Calculated properties

formula  symmetry  theory  result
lutetium tantalate  #119  PBEsol  elastic stiffness c13 128.0 GPa; elastic stiffness c33 195.7 GPa; elastic stiffness c44 11.57 GPa; Poisson's ratio (Voigt–Reuss–Hill average) 0.404
Ti2NBr  #187  PBE  elastic stiffness c13 44.74 GPa; elastic stiffness c33 254.8 GPa; elastic stiffness c44 50.32 GPa